compound & space group & system & theory & remark & result \\
\hline
AuInO & Cmme, No. 67 & -2.25% (001) biaxial strain, out-of-plane dimension fixed & PBE & - & density of states within about 0.2 eV of the Fermi level 0.081 states/eV per atom; energy relative to the unstrained cell 7.785 meV/atom; mean in-plane stress, positive in tension -2.427 GPa \\
Mn$_3$CdTe$_4$ & P$\bar{3}$m1, No. 164 & at 1.5 GPa & optB86b-vdW & doubtful & density of states within about 0.2 eV of the Fermi level 0.331 states/eV per atom; spin polarisation near the Fermi level 10.24 % \\
NiCoPI & P3m1, No. 156 & - & PW91 & - & density of states within about 0.2 eV of the Fermi level 0.722 states/eV per atom; mean Fermi velocity 2.984 10⁵ m/s \\
SnGe & P63/mmc & - & r2SCAN & - & density of states within about 0.2 eV of the Fermi level 0.460 states/eV per atom; mean Fermi velocity 10.45 10⁵ m/s \\
MnP-type PtSi & - & +1.5% shear deformation between [001] and [100] & r2SCAN & - & density of states within about 0.2 eV of the Fermi level 0.220 states/eV per atom \\
Ag2In & P63/mmc & - & AM05 & - & density of states within about 0.2 eV of the Fermi level 0.227 states/eV per atom \\
LiAu$_4$ & R$\bar{3}$m, No. 166 & (0001)-plane biaxial strain: -1.5% & PBEsol & - & density of states within about 0.2 eV of the Fermi level 0.276 states/eV per atom \\
rhombohedral Bi & R$\bar{3}$m, No. 166 & - & LDA & - & density of states within about 0.2 eV of the Fermi level 0.082 states/eV per atom \\
Cu$_3$Ni & Cmmm, No. 65 & at 6 GPa & PBEsol & - & density of states within about 0.2 eV of the Fermi level 0.492 states/eV per atom; mean Fermi velocity 5.604 10⁵ m/s \\
antiperovskite InSc$_3$N & Pm$\bar{3}$m, No. 221 & - & LDA & - & density of states within about 0.2 eV of the Fermi level 0.438 states/eV per atom; shear modulus (Hill average) 93.79 GPa; Young's modulus (Hill average) 224.6 GPa; elastic constant C11 250.9 GPa; elastic constant C12 59.94 GPa; elastic constant C44 92.67 GPa \\
TiW & P21/m & +1.5% biaxial strain in the (001) plane & LDA & - & density of states within about 0.2 eV of the Fermi level 1.153 states/eV per atom; mean Fermi velocity 3.390 10⁵ m/s; energy relative to the unstrained cell 5.651 meV/atom; mean in-plane stress, positive in tension 3.902 GPa \\
Sn$_2$Rb$_2$H$_5$Br & P4/mmm, No. 123 & at 1 GPa & optB86b-vdW & doubtful & density of states within about 0.2 eV of the Fermi level 0.056 states/eV per atom \\